Simulation summary

- WS2 (P63/mmc), 2H polytype, in tension along [2-1-10], other stresses relaxed: optB88-vdW (remark: the structure may change to another form before the highest stress) tensile Cauchy stress σ at a strain of 22.5% 19.4 GPa, tensile Cauchy stress σ at a strain of 25% 19.1 GPa, tensile Cauchy stress σ at a strain of 27.5% 17.4 GPa